Relaxed structures from a DFT study of these cases:
- the reaction MgCl2(CH3CN)* + CH3CN(g) → MgCl2(CH3CN)2* at a top Mg atom (originally bonded to 5 O) on bare MgO(100)
- the reaction MgCl2(CH3CN)2* + 2 H* (on O) → Mg vacancy holding 2 H + MgCl2(CH3CN)2(g) at a top Mg atom (originally bonded to 5 O) on bare MgO(100)
- the reaction Mg* + 2 HCl(g) + 2 CH3CN(g) → Mg vacancy holding 2 H + MgCl2(CH3CN)2(g) at a top Mg atom (originally bonded to 5 O) on bare MgO(100)
- the etch reaction MgO(s) + 2 HCl(g) + 2 CH3CN(g) → MgCl2(CH3CN)2(g) + H2O(g) of bulk MgO (Fm-3m)
- a top Mg atom (originally bonded to 5 O) carrying 2 Cl and 1 CH3CN (the surface has 2 H on its O atoms) on bare MgO(100)
- a top Mg atom (originally bonded to 5 O) carrying 2 Cl and 2 CH3CN (the surface has 2 H on its O atoms) on bare MgO(100)

They can include metastable forms and reference structures, such as a clean host or a free molecule. Learned potentials proposed many of the starting structures, and made any amorphous part.

A slab (C4Cl2H8Mg48N2O48), relaxed in r2SCAN+rVV10 with the first 32 atoms held:
112
Lattice="11.8655 0 0 0 11.8655 0 0 0 25" pbc="T T F"
O 1.464 1.476 6
O 4.431 1.476 6
O 7.397 1.476 6
O 10.364 1.476 6
Mg 2.948 2.96 6.04
Mg 5.915 2.96 6.04
Mg 8.881 2.96 6.04
Mg 11.847 2.96 6.04
O 1.464 4.442 6
O 4.431 4.442 6
O 7.397 4.442 6
O 10.364 4.442 6
Mg 2.948 5.926 6.04
Mg 5.915 5.926 6.04
Mg 8.881 5.926 6.04
Mg 11.847 5.926 6.04
O 1.464 7.408 6
O 4.431 7.408 6
O 7.397 7.408 6
O 10.364 7.408 6
Mg 2.948 8.892 6.04
Mg 5.915 8.892 6.04
Mg 8.881 8.892 6.04
Mg 11.847 8.892 6.04
O 1.464 10.375 6
O 4.431 10.375 6
O 7.397 10.375 6
O 10.364 10.375 6
Mg 2.948 11.859 6.04
Mg 5.915 11.859 6.04
Mg 8.881 11.859 6.04
Mg 11.847 11.859 6.04
O 8.865 0.009 8.134
Mg 1.467 1.461 8.125
Mg 7.355 1.515 8.102
Mg 10.352 1.482 8.117
O 5.903 2.948 8.059
O 8.878 2.961 8.134
O 11.843 2.962 8.112
Mg 1.471 4.44 8.117
Mg 4.471 4.4 8.102
Mg 10.362 4.455 8.103
O 2.964 5.91 8.134
O 5.916 5.923 8.134
O 8.897 5.942 8.111
O 11.855 5.934 8.109
Mg 1.465 7.413 8.106
Mg 4.438 7.397 8.118
Mg 7.411 7.407 8.103
Mg 10.368 7.413 8.105
O 2.945 8.877 8.115
O 5.917 8.888 8.112
O 8.889 8.9 8.109
O 11.845 8.89 8.111
Mg 1.464 10.375 8.121
Mg 4.416 10.377 8.125
Mg 7.396 10.381 8.117
Mg 10.368 10.375 8.106
O 11.832 11.856 8.115
O 5.904 0.005 8.17
Mg 4.457 1.502 8.181
O 2.96 2.949 8.17
Mg 7.363 4.408 8.179
O 2.953 11.863 8.154
O 1.404 1.466 10.21
O 10.328 1.485 10.248
Mg 11.828 2.959 10.179
Mg 8.909 3.06 10.198
O 1.463 4.468 10.211
O 10.405 4.46 10.232
Mg 11.851 5.931 10.179
Mg 2.908 5.972 10.191
Mg 6.016 5.954 10.198
Mg 8.913 5.958 10.192
O 1.464 7.411 10.239
O 4.44 7.373 10.248
O 10.376 7.421 10.237
O 7.415 7.45 10.232
Mg 2.947 8.883 10.199
Mg 5.914 8.873 10.178
Mg 8.887 8.896 10.179
Mg 11.848 8.893 10.191
O 1.434 10.344 10.21
O 4.421 10.314 10.211
O 7.423 10.373 10.211
O 10.367 10.374 10.239
Mg 8.927 11.819 10.192
Mg 11.838 11.857 10.199
O 7.438 1.448 10.258
Mg 2.835 2.926 10.255
O 4.403 4.483 10.258
O 7.494 4.538 10.256
Mg 5.882 11.746 10.256
Mg 2.869 11.78 10.31
O 4.342 1.387 10.509
H 6.802 2.117 10.551
H 5.071 3.846 10.551
Mg 4.411 1.457 12.446
N 2.729 3.138 12.485
N 6.087 11.636 12.488
Cl 2.828 11.743 13.145
C 2.454 3.239 13.598
C 6.169 11.345 13.598
Cl 5.595 2.64 14.047
C 2.147 3.306 14.999
C 6.214 11.023 14.996
H 1.276 3.939 15.171
H 6.962 10.254 15.189
H 1.945 2.291 15.347
H 5.227 10.668 15.297
H 6.454 0.07 15.544
H 3.017 3.702 15.524

A slab (C4Cl2H8Mg48N2O48), relaxed in r2SCAN+rVV10 with the first 32 atoms held:
112
Lattice="11.8655 0 0 0 11.8655 0 0 0 25" pbc="T T F"
O 1.464 1.476 6
O 4.431 1.476 6
O 7.397 1.476 6
O 10.364 1.476 6
Mg 2.948 2.96 6.04
Mg 5.915 2.96 6.04
Mg 8.881 2.96 6.04
Mg 11.847 2.96 6.04
O 1.464 4.442 6
O 4.431 4.442 6
O 7.397 4.442 6
O 10.364 4.442 6
Mg 2.948 5.926 6.04
Mg 5.915 5.926 6.04
Mg 8.881 5.926 6.04
Mg 11.847 5.926 6.04
O 1.464 7.408 6
O 4.431 7.408 6
O 7.397 7.408 6
O 10.364 7.408 6
Mg 2.948 8.892 6.04
Mg 5.915 8.892 6.04
Mg 8.881 8.892 6.04
Mg 11.847 8.892 6.04
O 1.464 10.375 6
O 4.431 10.375 6
O 7.397 10.375 6
O 10.364 10.375 6
Mg 2.948 11.859 6.04
Mg 5.915 11.859 6.04
Mg 8.881 11.859 6.04
Mg 11.847 11.859 6.04
O 5.929 2.95 8.046
O 8.875 0.005 8.142
Mg 1.497 1.469 8.132
Mg 7.35 1.513 8.122
Mg 10.377 1.464 8.107
O 2.959 2.96 8.144
O 11.843 2.966 8.111
Mg 1.477 4.448 8.107
Mg 7.346 4.396 8.115
Mg 10.366 4.448 8.106
O 2.924 5.948 8.098
O 5.924 5.923 8.136
O 8.868 5.905 8.149
O 11.834 5.933 8.112
Mg 1.462 7.42 8.1
Mg 4.417 7.413 8.1
Mg 7.39 7.395 8.117
Mg 10.364 7.413 8.106
O 2.935 8.892 8.109
O 5.919 8.886 8.107
O 8.887 8.881 8.115
O 11.842 8.887 8.116
Mg 1.475 10.386 8.12
Mg 4.414 10.388 8.125
Mg 7.397 10.375 8.116
Mg 10.375 10.369 8.11
O 2.957 11.863 8.142
O 11.844 11.853 8.116
O 5.925 0.004 8.173
Mg 4.47 1.508 8.203
O 8.88 2.957 8.152
Mg 4.473 4.402 8.178
O 1.455 1.494 10.217
O 10.393 1.464 10.238
Mg 0.028 2.949 10.169
Mg 2.99 3.034 10.198
Mg 9.019 2.951 10.179
O 1.425 4.469 10.235
O 4.331 4.582 10.23
Mg 11.848 5.933 10.163
Mg 2.923 5.966 10.154
Mg 5.801 5.955 10.191
Mg 8.921 5.983 10.211
O 4.412 7.45 10.223
O 10.367 7.414 10.247
Mg 2.946 8.903 10.192
Mg 5.905 8.876 10.173
Mg 8.876 8.881 10.183
Mg 11.854 8.898 10.195
O 4.426 10.325 10.207
O 7.426 10.338 10.206
O 1.445 10.358 10.223
O 10.379 10.356 10.243
Mg 5.878 11.745 10.247
Mg 8.953 11.777 10.202
Mg 0.011 11.863 10.202
O 7.552 1.406 10.317
O 7.497 4.476 10.309
O 10.375 4.453 10.257
O 1.449 7.413 10.257
O 7.388 7.385 10.252
Mg 2.895 11.817 10.333
O 4.364 1.372 10.42
H 6.892 3.994 10.895
H 7.073 1.812 11.058
Mg 4.52 1.717 12.314
N 6.127 11.616 12.475
N 3.081 3.263 12.732
H 1.49 5.961 12.882
Cl 6.442 2.882 12.988
C 2.267 4.033 12.993
H 0.289 4.66 13.007
Cl 2.992 0.104 13.164
C 1.266 5.001 13.356
C 6.068 11.16 13.53
H 1.246 5.123 14.44
H 6.366 9.621 14.904
C 5.92 10.615 14.851
H 4.85 10.556 15.06
H 6.4 11.269 15.579

A slab (C4Cl2H8Mg48N2O48), relaxed in r2SCAN+rVV10 with the first 32 atoms held:
112
Lattice="11.8655 0 0 0 11.8655 0 0 0 25" pbc="T T F"
O 1.464 1.476 6
O 4.431 1.476 6
O 7.397 1.476 6
O 10.364 1.476 6
Mg 2.948 2.96 6.04
Mg 5.915 2.96 6.04
Mg 8.881 2.96 6.04
Mg 11.847 2.96 6.04
O 1.464 4.442 6
O 4.431 4.442 6
O 7.397 4.442 6
O 10.364 4.442 6
Mg 2.948 5.926 6.04
Mg 5.915 5.926 6.04
Mg 8.881 5.926 6.04
Mg 11.847 5.926 6.04
O 1.464 7.408 6
O 4.431 7.408 6
O 7.397 7.408 6
O 10.364 7.408 6
Mg 2.948 8.892 6.04
Mg 5.915 8.892 6.04
Mg 8.881 8.892 6.04
Mg 11.847 8.892 6.04
O 1.464 10.375 6
O 4.431 10.375 6
O 7.397 10.375 6
O 10.364 10.375 6
Mg 2.948 11.859 6.04
Mg 5.915 11.859 6.04
Mg 8.881 11.859 6.04
Mg 11.847 11.859 6.04
O 8.865 0.009 8.134
Mg 1.467 1.461 8.125
Mg 7.355 1.515 8.102
Mg 10.352 1.482 8.118
O 5.903 2.948 8.059
O 8.878 2.961 8.134
O 11.843 2.962 8.112
Mg 1.471 4.44 8.117
Mg 4.47 4.4 8.102
Mg 10.362 4.456 8.103
O 2.964 5.91 8.134
O 5.916 5.923 8.134
O 8.897 5.942 8.111
O 11.855 5.934 8.109
Mg 1.465 7.412 8.106
Mg 4.438 7.397 8.118
Mg 7.411 7.407 8.103
Mg 10.368 7.413 8.105
O 2.945 8.877 8.115
O 5.917 8.888 8.112
O 8.889 8.9 8.109
O 11.845 8.889 8.111
Mg 1.465 10.375 8.121
Mg 4.417 10.377 8.125
Mg 7.395 10.381 8.118
Mg 10.367 10.375 8.106
O 11.832 11.856 8.115
O 5.904 0.005 8.171
Mg 4.456 1.501 8.178
O 2.96 2.948 8.171
Mg 7.363 4.408 8.178
O 2.953 11.864 8.154
O 1.404 1.466 10.211
O 10.328 1.485 10.248
Mg 11.829 2.959 10.179
Mg 8.909 3.06 10.198
O 1.463 4.468 10.211
O 10.406 4.459 10.232
Mg 11.851 5.931 10.179
Mg 2.908 5.972 10.192
Mg 6.015 5.955 10.198
Mg 8.913 5.958 10.192
O 1.463 7.411 10.239
O 4.44 7.373 10.248
O 10.376 7.421 10.237
O 7.415 7.451 10.232
Mg 2.946 8.883 10.199
Mg 5.914 8.873 10.179
Mg 8.886 8.896 10.18
Mg 11.848 8.892 10.191
O 1.434 10.344 10.208
O 4.421 10.314 10.211
O 7.423 10.374 10.211
O 10.366 10.374 10.239
Mg 8.927 11.819 10.192
Mg 11.838 11.857 10.199
O 7.437 1.449 10.259
Mg 2.835 2.926 10.258
O 4.403 4.482 10.259
O 7.494 4.539 10.254
Mg 5.881 11.746 10.258
Mg 2.869 11.779 10.312
O 4.342 1.387 10.518
H 6.799 2.118 10.546
H 5.071 3.846 10.551
Mg 4.402 1.446 12.455
N 2.713 3.127 12.49
N 6.086 11.629 12.492
Cl 2.818 11.723 13.137
C 2.42 3.186 13.601
C 6.159 11.341 13.604
Cl 5.546 2.602 14.103
C 2.095 3.198 14.999
C 6.192 11.027 15.004
H 1.226 3.829 15.186
H 6.957 10.278 15.211
H 1.882 2.171 15.302
H 5.21 10.649 15.293
H 6.401 0.083 15.548
H 2.961 3.565 15.55

A slab (C4Cl2H8Mg48N2O48), relaxed in r2SCAN+rVV10 with the first 32 atoms held:
112
Lattice="11.8655 0 0 0 11.8655 0 0 0 25" pbc="T T F"
O 1.464 1.476 6
O 4.431 1.476 6
O 7.397 1.476 6
O 10.364 1.476 6
Mg 2.948 2.96 6.04
Mg 5.915 2.96 6.04
Mg 8.881 2.96 6.04
Mg 11.847 2.96 6.04
O 1.464 4.442 6
O 4.431 4.442 6
O 7.397 4.442 6
O 10.364 4.442 6
Mg 2.948 5.926 6.04
Mg 5.915 5.926 6.04
Mg 8.881 5.926 6.04
Mg 11.847 5.926 6.04
O 1.464 7.408 6
O 4.431 7.408 6
O 7.397 7.408 6
O 10.364 7.408 6
Mg 2.948 8.892 6.04
Mg 5.915 8.892 6.04
Mg 8.881 8.892 6.04
Mg 11.847 8.892 6.04
O 1.464 10.375 6
O 4.431 10.375 6
O 7.397 10.375 6
O 10.364 10.375 6
Mg 2.948 11.859 6.04
Mg 5.915 11.859 6.04
Mg 8.881 11.859 6.04
Mg 11.847 11.859 6.04
O 5.905 2.974 8.046
O 2.953 0.002 8.142
O 5.915 0.004 8.144
Mg 1.477 1.459 8.125
Mg 10.367 1.462 8.1
O 8.878 2.969 8.136
O 11.841 2.964 8.107
Mg 1.465 4.442 8.116
Mg 4.468 4.395 8.122
Mg 7.351 4.391 8.115
Mg 10.35 4.434 8.117
O 2.96 5.92 8.142
O 8.86 5.913 8.149
O 11.836 5.932 8.116
Mg 1.459 7.42 8.11
Mg 4.419 7.422 8.107
Mg 7.403 7.411 8.105
Mg 10.368 7.409 8.106
O 2.943 8.889 8.116
O 5.921 8.887 8.111
O 8.888 8.879 8.112
O 11.843 8.887 8.116
Mg 1.475 10.386 8.121
Mg 4.424 10.407 8.132
Mg 7.403 10.388 8.108
Mg 10.375 10.373 8.1
O 8.903 11.835 8.098
O 11.847 11.846 8.109
Mg 4.463 1.515 8.203
Mg 7.358 1.518 8.178
O 2.959 2.97 8.173
O 5.912 5.925 8.152
Mg 5.99 0.035 10.198
O 7.537 1.376 10.23
O 1.416 1.471 10.208
O 10.405 1.457 10.223
Mg 8.91 2.846 10.191
Mg 2.834 2.923 10.246
Mg 11.831 2.95 10.173
O 1.428 4.471 10.206
Mg 11.836 5.921 10.183
Mg 2.867 5.999 10.202
Mg 8.938 5.965 10.211
Mg 5.906 6.064 10.178
O 1.446 7.424 10.243
O 4.419 7.438 10.238
O 10.369 7.412 10.247
Mg 2.953 8.921 10.202
Mg 5.904 8.939 10.167
Mg 8.888 8.893 10.163
Mg 11.853 8.899 10.195
O 7.424 10.335 10.235
O 1.448 10.356 10.224
O 4.449 10.365 10.217
Mg 8.92 11.833 10.158
Mg 11.858 11.857 10.192
O 10.341 4.433 10.253
O 7.431 4.543 10.308
O 4.362 4.597 10.316
O 7.408 7.42 10.258
O 10.368 10.359 10.257
Mg 2.907 11.806 10.334
O 4.328 1.41 10.419
H 6.95 3.938 10.897
H 4.769 4.118 11.057
Mg 4.678 1.571 12.31
N 2.708 3.167 12.475
N 6.218 0.126 12.726
H 8.852 10.303 12.909
Cl 5.841 3.493 12.989
H 7.507 9.15 13.031
C 6.955 11.152 12.997
Cl 3.082 0.031 13.169
C 7.881 10.117 13.375
C 2.254 3.11 13.53
H 7.991 10.101 14.46
C 1.71 2.966 14.852
H 0.717 3.415 14.906
H 1.648 1.896 15.064
H 2.366 3.446 15.578

A slab (C4Cl2H8Mg48N2O48), relaxed in r2SCAN+rVV10 with the first 32 atoms held:
112
Lattice="11.8655 0 0 0 11.8655 0 0 0 25" pbc="T T F"
O 1.464 1.476 6
O 4.431 1.476 6
O 7.397 1.476 6
O 10.364 1.476 6
Mg 2.948 2.96 6.04
Mg 5.915 2.96 6.04
Mg 8.881 2.96 6.04
Mg 11.847 2.96 6.04
O 1.464 4.442 6
O 4.431 4.442 6
O 7.397 4.442 6
O 10.364 4.442 6
Mg 2.948 5.926 6.04
Mg 5.915 5.926 6.04
Mg 8.881 5.926 6.04
Mg 11.847 5.926 6.04
O 1.464 7.408 6
O 4.431 7.408 6
O 7.397 7.408 6
O 10.364 7.408 6
Mg 2.948 8.892 6.04
Mg 5.915 8.892 6.04
Mg 8.881 8.892 6.04
Mg 11.847 8.892 6.04
O 1.464 10.375 6
O 4.431 10.375 6
O 7.397 10.375 6
O 10.364 10.375 6
Mg 2.948 11.859 6.04
Mg 5.915 11.859 6.04
Mg 8.881 11.859 6.04
Mg 11.847 11.859 6.04
O 2.962 0.008 8.135
Mg 1.474 1.479 8.116
Mg 4.477 1.505 8.097
Mg 10.356 1.465 8.127
O 2.949 2.966 8.128
O 5.92 2.954 8.062
O 11.855 2.963 8.117
Mg 7.368 4.397 8.098
Mg 10.354 4.435 8.124
Mg 1.458 4.454 8.099
O 2.932 5.942 8.107
O 5.908 5.925 8.128
O 8.866 5.912 8.135
O 11.842 5.931 8.114
Mg 1.457 7.416 8.102
Mg 4.42 7.415 8.099
Mg 7.395 7.4 8.115
Mg 10.363 7.409 8.106
O 2.942 8.897 8.113
O 5.91 8.884 8.116
O 8.884 8.876 8.111
O 11.852 8.887 8.108
Mg 1.465 10.376 8.106
Mg 4.438 10.385 8.123
Mg 7.408 10.383 8.127
Mg 10.363 10.376 8.117
O 11.863 11.855 8.111
O 5.922 0.001 8.175
Mg 7.37 1.504 8.21
O 8.872 2.951 8.175
Mg 4.466 4.408 8.168
O 8.878 11.861 8.153
O 1.502 1.484 10.246
O 4.38 1.46 10.239
O 10.429 1.462 10.209
Mg 2.91 3.044 10.166
Mg 11.86 2.956 10.194
O 1.431 4.459 10.249
O 7.413 4.494 10.239
O 10.366 4.464 10.215
Mg 11.837 5.928 10.188
Mg 2.907 5.966 10.158
Mg 5.83 5.964 10.167
Mg 8.923 5.965 10.205
O 1.454 7.42 10.24
O 4.414 7.443 10.249
O 7.389 7.372 10.246
O 10.366 7.41 10.239
Mg 2.945 8.902 10.188
Mg 5.917 8.879 10.194
Mg 8.884 8.882 10.185
Mg 11.848 8.891 10.183
O 7.411 10.31 10.209
O 10.401 10.338 10.201
O 1.463 10.373 10.239
O 4.41 10.373 10.215
Mg 2.909 11.816 10.205
Mg 11.857 11.855 10.185
Mg 9.011 2.924 10.305
O 4.324 4.549 10.272
Mg 5.949 11.728 10.304
Mg 8.949 11.79 10.308
O 7.464 1.408 10.454
H 5.041 2.122 10.483
H 6.752 3.833 10.485
Mg 7.149 1.725 12.342
N 9.103 11.626 12.53
N 5.677 3.198 12.768
H 2.91 4.703 12.846
C 4.87 4.001 12.931
H 4.161 5.959 12.857
Cl 8.936 3.056 13.005
Cl 5.813 11.805 13.008
C 3.875 4.988 13.27
C 9.143 11.552 13.677
H 3.793 5.061 14.356
C 9.135 11.511 15.116
H 9.416 0.627 15.499
H 9.837 10.761 15.481
H 8.127 11.264 15.452

A slab (C4Cl2H8Mg48N2O48), relaxed in r2SCAN+rVV10 with the first 32 atoms held:
112
Lattice="11.8655 0 0 0 11.8655 0 0 0 25" pbc="T T F"
O 1.464 1.476 6
O 4.431 1.476 6
O 7.397 1.476 6
O 10.364 1.476 6
Mg 2.948 2.96 6.04
Mg 5.915 2.96 6.04
Mg 8.881 2.96 6.04
Mg 11.847 2.96 6.04
O 1.464 4.442 6
O 4.431 4.442 6
O 7.397 4.442 6
O 10.364 4.442 6
Mg 2.948 5.926 6.04
Mg 5.915 5.926 6.04
Mg 8.881 5.926 6.04
Mg 11.847 5.926 6.04
O 1.464 7.408 6
O 4.431 7.408 6
O 7.397 7.408 6
O 10.364 7.408 6
Mg 2.948 8.892 6.04
Mg 5.915 8.892 6.04
Mg 8.881 8.892 6.04
Mg 11.847 8.892 6.04
O 1.464 10.375 6
O 4.431 10.375 6
O 7.397 10.375 6
O 10.364 10.375 6
Mg 2.948 11.859 6.04
Mg 5.915 11.859 6.04
Mg 8.881 11.859 6.04
Mg 11.847 11.859 6.04
O 2.959 0.008 8.138
Mg 1.479 1.482 8.116
Mg 4.482 1.511 8.107
Mg 10.359 1.474 8.121
O 2.949 2.967 8.128
O 5.92 2.953 8.056
O 11.855 2.961 8.115
Mg 7.362 4.392 8.107
Mg 10.352 4.435 8.125
Mg 1.46 4.454 8.101
O 2.93 5.943 8.109
O 5.907 5.925 8.128
O 8.866 5.914 8.138
O 11.841 5.937 8.113
Mg 1.46 7.414 8.102
Mg 4.419 7.413 8.1
Mg 7.391 7.394 8.115
Mg 10.361 7.403 8.105
O 2.937 8.898 8.112
O 5.913 8.884 8.114
O 8.889 8.878 8.112
O 11.847 8.892 8.114
Mg 1.47 10.378 8.105
Mg 4.438 10.387 8.124
Mg 7.399 10.38 8.12
Mg 10.366 10.373 8.11
O 11.861 11.85 8.113
O 8.885 11.854 8.141
O 5.925 0.001 8.176
Mg 7.364 1.51 8.214
O 8.872 2.949 8.177
Mg 4.467 4.406 8.174
Mg 0.002 0.004 10.172
O 1.498 1.484 10.244
O 4.365 1.458 10.237
O 10.429 1.451 10.206
Mg 2.918 3.049 10.17
Mg 11.861 2.961 10.197
O 1.43 4.46 10.243
O 7.414 4.509 10.237
O 10.375 4.467 10.2
Mg 11.84 5.924 10.187
Mg 2.909 5.965 10.169
Mg 5.824 5.956 10.17
Mg 8.922 5.957 10.214
O 1.451 7.423 10.242
O 4.414 7.443 10.242
O 7.389 7.376 10.245
Mg 2.95 8.899 10.186
Mg 5.913 8.878 10.195
Mg 8.868 8.872 10.169
Mg 11.852 8.888 10.173
O 7.423 10.309 10.205
O 10.39 10.349 10.249
O 4.407 10.363 10.199
Mg 2.917 11.816 10.214
Mg 8.94 11.799 10.22
Mg 9.01 2.926 10.323
O 4.321 4.553 10.279
O 10.365 7.419 10.257
O 1.455 10.374 10.254
Mg 5.948 11.728 10.322
O 7.5 1.373 10.462
H 5.021 2.06 10.611
H 6.813 3.853 10.612
Mg 7.357 1.516 12.421
N 5.832 3.033 12.768
N 8.901 11.829 12.839
Cl 8.989 3.157 12.903
Cl 5.721 11.742 12.903
C 5.034 3.831 12.993
H 3.075 4.543 12.973
H 4.329 5.792 12.979
H 10.363 9.053 12.992
H 11.627 10.295 13.101
C 9.675 11.016 13.095
C 4.052 4.815 13.377
C 10.636 10.004 13.455
H 3.997 4.865 14.466
H 10.654 9.89 14.539
